Calculated properties

orthorhombic Na5InO4(100) in #59, d_slab = 11.0 Å
functional: vdW-DF3-opt1
ionization potential: 4.14 eV

tetragonal Sr2Zn4AlGe3 in #115, neutral missing Zn atom (site 1 of 3), 30-atom host supercell
functional: r2SCAN+SOC
density of states within about 0.4 eV of the Fermi level: 0.266 states/eV per atom

rhombohedral Pb2TaRuO6(11-20) in #148, d_slab = 11.3 Å
functional: r2SCAN+rVV10
remark: doubtful: it includes the strain energy of another functional's geometry
surface energy: 1.48 J/m²

tetragonal Ni2AuIn(100) in #119, d_slab = 3.8 Å
functional: HSE06 hybrid DFT
remark: doubtful: it includes the strain energy of another functional's geometry
surface energy: 0.99 J/m²

tetragonal Ti3TaCoAl5 in #99
functional: HSE06 hybrid DFT
remark: doubtful: it includes the strain energy of another functional's geometry
energy of formation: -0.41 eV per atom

Y2MnSeS3 in R-3m
functional: PET-OMat-S (machine-learned potential)
shear modulus (Hill average): 23.56 GPa
Young's modulus (Hill average): 62.61 GPa
highest zone-centre vibration of the computed cell: 300.6 cm⁻¹
energy of mixing from Y2MnS4 and Y2MnSe4 in the Fd-3m structure: 3.653 meV/atom
Poisson's ratio (Hill average): 0.329
longitudinal speed of sound in a polycrystal: 4.900 km/s

PtPdTe3S, Au at the Pt position in a sheet, 1 out of 4
functional: r2SCAN meta-GGA
density of states within about 0.4 eV of the Fermi level: 0.431 states/eV per atom

monoclinic ScBi4SbTe9 in #8, Pb at the Bi position (site 3 of 4), 1 out of 12
functional: DFT-LDA
remark: doubtful: it includes the strain energy of another functional's geometry
substitution energy: -0.01 eV

tetragonal MgPt5Pd2 in #139
functional: HSE06 hybrid DFT
remark: doubtful: it includes the strain energy of another functional's geometry
energy of formation: -0.39 eV per atom

monoclinic Hf3Zr2C2N3 in #8, Cl at the C position (next to 3 Hf and 3 Zr), 1 out of 6
functional: BEEF-vdW
remark: doubtful: it includes the strain energy of another functional's geometry
substitution energy: 1.93 eV

trigonal RbMgBiCl6 in #149
functional: M08-SO
calculated widest gap near the Fermi level: 7.262 eV
calculated gap between filled and empty levels: 7.262 eV

trigonal MgCdZnSe3(11-20) in #156, d_slab = 6.2 Å
functional: DFT-LDA
remark: doubtful: it includes the strain energy of another functional's geometry
surface energy: 0.50 J/m²

trigonal In6PAs4Sb in #156, neutral missing As atom (site 2 of 4), 36-site supercell, all Δμ = 0 relative to the elemental phases
functional: r2SCAN meta-GGA
remark: doubtful
defect formation energy: 2.87 eV

MgCd4O5, (001) film, about 9 Å thick, with Hg for the outermost Cd
functional: DFT (PBEsol)
remark: doubtful
work function: 5.08 eV

monoclinic Ba2Ir3O8 in #12, N at the O position (site 2 of 3), 1 out of 16
functional: vdW-DF
remark: doubtful: the average over energy may be far from the value at the Fermi level itself, and can even change the other way
density of states within about 0.4 eV of the Fermi level: 0.454 states/eV per atom

orthorhombic ordered GaTe0.25Se0.75 in #31, Br at the Te position, 1 out of 4
functional: DFT-LDA
remark: doubtful: it includes the strain energy of another functional's geometry
substitution energy: -0.13 eV